Calculated properties

Task: estimate the r2SCAN+SOC result for Bi_In in Sc₃In₂Te₆ (C2/m, monoclinic) (site fraction 1/6).
Answer: N(E) within ~0.4 eV of E_F 0.206 states/eV per atom

Task: estimate the r²SCAN result for v_Si⁰ in PtPdSi (Pnma, orthorhombic) (24-atom host supercell).
Answer: N(E) within ~0.4 eV of E_F 0.315 states/eV per atom

Q: What does HSE06 give for Sc substituting for Ti in TiNi2ZnAl4 (I4/mmm) (1 in 4)?
A: The N(E) within ~0.4 eV of E_F is 0.329 states/eV per atom.

Q: What does SCAN+rVV10 give for Ta₄AlC₃ (P6₃/mmc, hexagonal)?
A: The N(E) within ~0.4 eV of E_F is 0.309 states/eV per atom.